[PET-OMat-S (machine-learned potential)] V3CoNi2 in P4/mmm: shear modulus (VRH average) = 80.68 GPa, E_Hill = 213.3 GPa, elastic stiffness c11 = 356.2 GPa, elastic stiffness c12 = 98.97 GPa, elastic stiffness c13 = 137.4 GPa, elastic stiffness c33 = 336.2 GPa
[MACE-MPA-0 (machine-learned potential)] Ba3In2Sb4 in C2/m: shear modulus (VRH average) = 12.53 GPa, E_Hill = 32.29 GPa, ω_max(Γ) of the simulation cell = 124.4 cm-1, Poisson's ratio (Hill) = 0.288, polycrystalline P-wave velocity = 2.743 km s⁻¹, transverse acoustic velocity vT in polycrystalline form = 1.496 km s⁻¹
[PET-OMat-S (machine-learned potential)] La3Ni2IrZn3 in P-6: shear modulus (VRH average) = 27.24 GPa, E_Hill = 73.06 GPa, ω_max(Γ) of the simulation cell = 170.4 cm-1, formation energy referenced to the P-62m phases of LaIrZn and LaNiZn = -14.36 meV atom⁻¹, Poisson's ratio (Hill) = 0.341, polycrystalline P-wave velocity = 3.686 km s⁻¹
[PET-MAD-S 1.6 (machine-learned potential)] HfZr7C4N in R3m: shear modulus (VRH average) = 96.49 GPa, E_Hill = 233.7 GPa, ω_max(Γ) of the simulation cell = 607.5 cm-1, formation energy referenced to the R-3m phases of Hf8C4N and Zr8C4N = -2.407 meV atom⁻¹, Poisson's ratio (Hill) = 0.211, polycrystalline P-wave velocity = 6.111 km s⁻¹
[SevenNet-l3i5 (machine-learned potential)] V4Cr4Mo in Cm: shear modulus (VRH average) = 51.14 GPa, E_Hill = 142.9 GPa, ω_max(Γ) of the simulation cell = 292.4 cm-1, formation energy referenced to the C2/m phases of V4Mo5 and V4Cr5 = 8.438 meV atom⁻¹, Poisson's ratio (Hill) = 0.397, polycrystalline P-wave velocity = 6.380 km s⁻¹
[MACE-MPA-0 (machine-learned potential)] LaY3LuP5 in Cm: shear modulus (VRH average) = 57.42 GPa, E_Hill = 141.2 GPa, ω_max(Γ) of the simulation cell = 282.5 cm-1, Poisson's ratio (Hill) = 0.229, polycrystalline P-wave velocity = 5.598 km s⁻¹, transverse acoustic velocity vT in polycrystalline form = 3.318 km s⁻¹
[SevenNet-l3i5 (machine-learned potential)] Ba2Sn2S5O in I4/mmm: shear modulus (VRH average) = 30.67 GPa, E_Hill = 78.95 GPa, ω_max(Γ) of the simulation cell = 554.8 cm-1, Poisson's ratio (Hill) = 0.287, polycrystalline P-wave velocity = 4.686 km s⁻¹, transverse acoustic velocity vT in polycrystalline form = 2.561 km s⁻¹
[rigid-ion Morse (force field)] ordered Ca2Si0.5Ge0.5O4 in Cmmm: shear modulus (VRH average) = 78.52 GPa, E_Hill = 204.0 GPa, ω_max(Γ) of the simulation cell = 976.3 cm-1, formation energy referenced to the I4/mmm phases of Ca2SiO4 and Ca2GeO4 = 0.072 meV atom⁻¹, Poisson's ratio (Hill) = 0.299, polycrystalline P-wave velocity = 8.210 km s⁻¹
[SevenNet-l3i5 (machine-learned potential)] BeZn3HgTe5 in P1: shear modulus (VRH average) = 18.96 GPa, E_Hill = 49.81 GPa, ω_max(Γ) of the simulation cell = 365.2 cm-1, formation energy referenced to the I-4 phases of BeZn4Te5 and BeHg4Te5 = 4.268 meV atom⁻¹, Poisson's ratio (Hill) = 0.314, polycrystalline P-wave velocity = 3.446 km s⁻¹
[PET-OMat-S (machine-learned potential)] NbMo2 in Fd-3m: shear modulus (VRH average) = 34.42 GPa, E_Hill = 97.90 GPa, elastic stiffness c11 = 245.9 GPa, elastic stiffness c12 = 190.6 GPa, elastic stiffness c44 = 39.84 GPa, ω_max(Γ) of the simulation cell = 337.6 cm-1
[PET-OMat-S (machine-learned potential)] Y8CoAgAu in Cm: shear modulus (VRH average) = 19.08 GPa, E_Hill = 50.94 GPa, ω_max(Γ) of the simulation cell = 168.9 cm-1, formation energy referenced to the C2/m phases of Y8CoAg2 and Y8CoAu2 = 0.600 meV atom⁻¹, Poisson's ratio (Hill) = 0.335, polycrystalline P-wave velocity = 3.552 km s⁻¹
[MACE-MPA-0 (machine-learned potential)] tetragonal MnRh2Sb: shear modulus (VRH average) = 50.34 GPa, E_Hill = 137.7 GPa, elastic stiffness c11 = 232.6 GPa, elastic stiffness c12 = 111.3 GPa, elastic stiffness c13 = 168.4 GPa, elastic stiffness c33 = 227.6 GPa
[EAM (force field)] TaW6 in I4/mmm: shear modulus (VRH average) = 141.6 GPa, E_Hill = 365.1 GPa, elastic stiffness c11 = 465.9 GPa, elastic stiffness c12 = 199.8 GPa, elastic stiffness c13 = 201.3 GPa, elastic stiffness c33 = 462.2 GPa
[MACE-MPA-0 (machine-learned potential)] ordered FeCoPd2As0.5P1.5 in Fmm2: shear modulus (VRH average) = 60.44 GPa, E_Hill = 162.6 GPa, ω_max(Γ) of the simulation cell = 365.4 cm-1, formation energy referenced to the P-4m2 phases of FeCoPd2P2 and FeCoPd2As2 = 3.485 meV atom⁻¹, Poisson's ratio (Hill) = 0.345, polycrystalline P-wave velocity = 5.394 km s⁻¹
[PET-MAD-S 1.6 (machine-learned potential)] Hf3P in Cmcm: shear modulus (VRH average) = 70.52 GPa, E_Hill = 177.3 GPa, Poisson's ratio (Hill) = 0.257, polycrystalline P-wave velocity = 4.182 km s⁻¹, transverse acoustic velocity vT in polycrystalline form = 2.392 km s⁻¹, ΘD (elastic) = 296.1 K
[PET-OMat-S (machine-learned potential)] MoRh4 in I4/mmm: shear modulus (VRH average) = 131.0 GPa, E_Hill = 332.6 GPa, elastic stiffness c11 = 444.5 GPa, elastic stiffness c12 = 98.69 GPa, elastic stiffness c13 = 173.6 GPa, elastic stiffness c33 = 379.1 GPa
[PET-MAD-S 1.6 (machine-learned potential)] Sc2TiZn3 in P4/mmm: shear modulus (VRH average) = 36.45 GPa, E_Hill = 95.05 GPa, elastic stiffness c11 = 103.2 GPa, elastic stiffness c12 = 68.15 GPa, elastic stiffness c13 = 68.58 GPa, elastic stiffness c33 = 109.8 GPa
[DFT (PBEsol)] ordered InP0.5Sb0.5 in I-42d: shear modulus (VRH average) = 25.56 GPa, E_Hill = 66.03 GPa, elastic stiffness c11 = 75.82 GPa, elastic stiffness c12 = 41.19 GPa, elastic stiffness c13 = 41.82 GPa, elastic stiffness c33 = 74.22 GPa
[PET-OMat-S (machine-learned potential)] ordered Na2Mg0.5Zn0.5Cl2Br2 in Immm: shear modulus (VRH average) = 10.31 GPa, E_Hill = 25.88 GPa, ω_max(Γ) of the simulation cell = 271.4 cm-1, formation energy referenced to the Cmmm phases of Na2MgCl2Br2 and Na2ZnCl2Br2 = 0.256 meV atom⁻¹, Poisson's ratio (Hill) = 0.255, polycrystalline P-wave velocity = 3.309 km s⁻¹
[SevenNet-0 (machine-learned potential)] V5W4Ru in P4/mmm: shear modulus (VRH average) = 28.13 GPa, E_Hill = 81.12 GPa, elastic stiffness c11 = 299.4 GPa, elastic stiffness c12 = 197.4 GPa, elastic stiffness c13 = 196.7 GPa, elastic stiffness c33 = 322.3 GPa
[MACE-MPA-0 (machine-learned potential)] NiAg2CuIr3 in Cm: shear modulus (VRH average) = 63.45 GPa, E_Hill = 171.8 GPa, ω_max(Γ) of the simulation cell = 208.5 cm-1, formation energy referenced to the Cm phases of NiAg2Cu4 and NiAg2Ir4 = 35.86 meV atom⁻¹, Poisson's ratio (Hill) = 0.354, polycrystalline P-wave velocity = 4.314 km s⁻¹
[MACE-MPA-0+D3(BJ) (machine-learned potential)] ordered Y3Ta0.5Nb0.5O7 in C2: shear modulus (VRH average) = 79.02 GPa, E_Hill = 200.0 GPa, ω_max(Γ) of the simulation cell = 834.1 cm-1, formation energy referenced to the C2221 phases of Y3TaO7 and Y3NbO7 = -0.984 meV atom⁻¹, Poisson's ratio (Hill) = 0.266, polycrystalline P-wave velocity = 6.542 km s⁻¹
[DFT (PBEsol)] Ba4Bi2S in C2/m: shear modulus (VRH average) = 14.89 GPa, E_Hill = 37.70 GPa, Poisson's ratio (Hill) = 0.266, polycrystalline P-wave velocity = 2.778 km s⁻¹, transverse acoustic velocity vT in polycrystalline form = 1.568 km s⁻¹
[SevenNet-0 (machine-learned potential)] ordered CdS0.625Se0.125Te0.25 in Pmm2: shear modulus (VRH average) = 12.85 GPa, E_Hill = 35.15 GPa, Poisson's ratio (Hill) = 0.368, polycrystalline P-wave velocity = 3.510 km s⁻¹, transverse acoustic velocity vT in polycrystalline form = 1.604 km s⁻¹, ΘD (elastic) = 175.2 K